Calculated properties

Task: estimate the GGA-PBEsol result for tetragonal Ga$_{2}$LaSb (P4/mmm, No. 123).
Answer: mean atomic volume 23 A^3/atom

Q: What does r²SCAN give for orthorhombic Zn$_{3}$Pt (Pmm2, No. 25)?
A: The mean atomic volume is 14 A^3/atom.

Q: What does GGA-PBEsol give for rhombohedral CdPb$_{3}$S$_{2}$Se$_{2}$ (R3m, No. 160)?
A: The mean atomic volume is 25 A^3/atom.

Q: What does PET-MAD-S 1.6 (machine-learned potential) give for tetragonal Ir$_{6}$MoZr (P4/mmm, No. 123)?
A: The mean atomic volume is 15 A^3/atom.

Task: estimate the rigid-ion Morse (force field) result for Zn4SiGeO8 (F-43m).
Answer: mean atomic volume 10 A^3/atom

Q: What does SCAN+rVV10 give for HgPbF6 (R-3) (remark: doubtful: it relaxed to a cell whose proportions differ from the given one's by over 8%)?
A: The mean atomic volume is 15 A^3/atom.

Task: estimate the GGA-PBEsol result for tetragonal In$_{2}$Pd (P4/nmm, No. 129).
Answer: mean atomic volume 20 A^3/atom

Task: estimate the PET-OMat-S (machine-learned potential) result for tetragonal ScFe$_{2}$VN (P4/mmm, No. 123).
Answer: mean atomic volume 12 A^3/atom

Q: What does AM05 give for cubic CuCo$_{2}$Nb (Fm$\bar{3}$m, No. 225) (+1.5% equibiaxial strain in (001))?
A: The mean atomic volume is 12 A^3/atom.

Q: What does GGA-PBEsol give for tetragonal CdAgNaGeSe$_{4}$ (I$\bar{4}$, No. 82) (ε_[100] = +1%, uniaxial)?
A: The mean atomic volume is 27 A^3/atom.

Task: estimate the WC result for tetragonal SnInCu (P4$_{2}$/mmc, No. 131).
Answer: mean atomic volume 22 A^3/atom

Task: estimate the SOGGA result for orthorhombic Cd$_{2}$OS (Pnma, No. 62) (remark: doubtful: it relaxed to a cell whose proportions differ from the given one's by over 8%).
Answer: mean atomic volume 18 A^3/atom

Task: estimate the AM05 result for tetragonal OsNaCsO$_{4}$ (I$\bar{4}$, No. 82) (-0.5% equibiaxial strain in (100)).
Answer: mean atomic volume 24 A^3/atom

Task: estimate the GGA-PBEsol result for Hf3VPt4 (I4mm).
Answer: mean atomic volume 17 A^3/atom

Q: What does SevenNet-l3i5 (machine-learned potential) give for Sc2Co3Pt (R-3m)?
A: The mean atomic volume is 15 A^3/atom.

Q: What does r²SCAN give for YSc3Cu4Si4 (C2/m)?
A: The mean atomic volume is 17 A^3/atom.

Q: What does PBEsol+U give for tetragonal BiIn$_{2}$Ni$_{4}$Ti$_{4}$Sb (I$\bar{4}$, No. 82)?
A: The mean atomic volume is 17 A^3/atom.

Q: What does r²SCAN give for CuInSSe (I212121)?
A: The mean atomic volume is 23 A^3/atom.

Task: estimate the r²SCAN result for tetragonal V$_{2}$YLaO$_{8}$ (I$\bar{4}$m2, No. 119).
Answer: mean atomic volume 14 A^3/atom

Q: What does r²SCAN give for Ga4AlSb5 (Imm2)?
A: The mean atomic volume is 29 A^3/atom.

Task: estimate the GGA-PBEsol result for tetragonal CoRuLaAs$_{2}$ (I$\bar{4}$m2, No. 119).
Answer: mean atomic volume 18 A^3/atom

Task: estimate the GGA-PBEsol result for TiVW2N4 (Pmm2).
Answer: mean atomic volume 9 A^3/atom

Q: What does PET-OMat-S (machine-learned potential) give for rhombohedral Ge$_{5}$S$_{2}$Se$_{2}$Te (R3m, No. 160)?
A: The mean atomic volume is 24 A^3/atom.

Task: estimate the r²SCAN result for trigonal PdLiKCl$_{6}$ (P312, No. 149) (-0.8% equibiaxial strain in (11$\bar{2}$0)).
Answer: mean atomic volume 27 A^3/atom